Simulation summary

low-density amorphous InGaZnO₄ (5.53 g/cm³), Zn atom (bonded to 4 O; 3.11 Å from the defect) at an O vacancy (charge +2; the missing O was bonded to 1 Ga and 2 Zn; nearest metals Zn at 2.2 Å, Ga at 2.3 Å, Zn at 2.5 Å, Zn at 3.1 Å and Ga at 3.7 Å); LAK on r2SCAN geometries (remark: such values missed their lab check; a learned potential made the glass); ⁶⁷Zn C_Q 26.1 MHz
amorphous multicomponent oxide with In, Ga and Zn cations in a mole ratio of 1:1:4, Zn atom (bonded to 4 O; 3.12 Å from the defect) at interstitial H (charge -1; as a hydroxyl; nearest metals Zn at 2.5 Å, Zn at 2.5 Å, Zn at 2.5 Å, Zn at 2.6 Å and Zn at 3.1 Å); HSE06 on r2SCAN geometries (remark: such values missed their lab check; a learned potential made the glass; metals trap two of the electrons, and in HSE06 such forms are almost never as stable as charge +1); ⁶⁷Zn C_Q 19.5 MHz